Computed values

When CsLiHgTe$_2$ [No. 119] is calculated with LDA, the E$_f$ is -0.82 eV per atom. We ran optB88-vdW on Y2CuAgSe4 [C2/m] (C2/m order with 0% unlike pairs) (remark: doubtful: it includes the strain energy of another functional's geometry) and found that its E$_f$ is -1.27 eV per atom. When Hf$_5$Zn$_3$ [No. 123] is calculated with r²SCAN, the E$_f$ is -0.21 eV per atom. We ran PBEsol on magnesium metagermanate [No. 148] (R-3 atomic arrangement with 62% mixed pairs) and found that its E$_f$ is -2.08 eV per atom. In experiments on MgGeO3 (phase not stated), the formation enthalpy is -1208.3 kJ/mol (298 K). When Ti5Mo [P6/mmm] is calculated with r²SCAN+rVV10 (remark: doubtful: it includes the strain energy of another functional's geometry), the E$_f$ is 0.04 eV per atom. When Mn2Co3 [R-3m] is calculated with PET-OMat-S (machine-learned potential), the E$_f$ is 0.02 eV per atom. When Ti$_5$SnGa$_2$O$_2$ [No. 38] is calculated with optB88-vdW (remark: doubtful: it includes the strain energy of another functional's geometry), the E$_f$ is -1.25 eV per atom. We ran r²SCAN on Y$_2$Pt$_3$PdGa$_2$ [No. 156] and found that its E$_f$ is -1.10 eV per atom. When La$_4$AgAuPb$_4$ [No. 8] is calculated with PBEsol, the E$_f$ is -0.59 eV per atom. When Ir$_2$CoAl$_2$ [No. 139] is calculated with optB86b-vdW (remark: doubtful: it includes the strain energy of another functional's geometry), the E$_f$ is -0.37 eV per atom. We ran PBEsol on Sc$_2$W$_2$BC$_2$ [No. 1] and found that its E$_f$ is -0.38 eV per atom. When Ni$_6$Ga$_2$Al [No. 12] is calculated with MACE-MPA-0 (machine-learned potential), the E$_f$ is -0.33 eV per atom. We ran N12 on CFN [No. 107] (remark: doubtful: it includes the strain energy of another functional's geometry) and found that its E$_f$ is -0.08 eV per atom. We ran HSE06 on In$_3$GeBi [No. 11] and found that its E$_f$ is 0.10 eV per atom. We ran SOGGA on germanium carbide [No. 44] (remark: doubtful: it includes the strain energy of another functional's geometry) and found that its E$_f$ is 1.25 eV per atom. We ran PET-OMat-S (machine-learned potential) on Sc$_4$SiSe$_3$ [No. 65] and found that its E$_f$ is -1.43 eV per atom. When MoPd4 [R-3m] is calculated with RPA@r²SCAN, the E$_f$ is -0.01 eV per atom. We ran r²SCAN on Cd5Mg3Se6Te2 [R3m] and found that its E$_f$ is -0.95 eV per atom. When Hf$_2$NbGe$_2$ [No. 127] is calculated with r²SCAN+SOC, the E$_f$ is -0.75 eV per atom. When MnZn$_2$InN [No. 123] is calculated with PBEsol, the E$_f$ is 0.20 eV per atom. We ran r²SCAN on V2MoC2 [Cmc21] and found that its E$_f$ is -0.46 eV per atom. We ran MACE-MPA-0 (machine-learned potential) on CoRh$_3$Bi$_4$P$_4$ [No. 1] and found that its E$_f$ is -0.35 eV per atom. When Al$_2$Ga$_2$SSe$_5$ [No. 8] is calculated with PET-MAD-S 1.6+D3(BJ) (machine-learned potential), the E$_f$ is -0.80 eV per atom. When SrMg$_2$Ir$_4$Si$_4$ [No. 121] is calculated with PET-MAD-S 1.6 (machine-learned potential), the E$_f$ is -0.81 eV per atom.